{"formula": "TiMo", "sg": "Cmmm, no. 65", "case": "-1.6% uniaxial strain along [010]", "xc": "EAM (force field)", "remark": "doubtful: it relaxed to a cell whose proportions differ from the given one's by over 8%; without LO-TO splitting", "maximum zone-center phonon frequency (no LO-TO splitting) [cm^-1]": 294}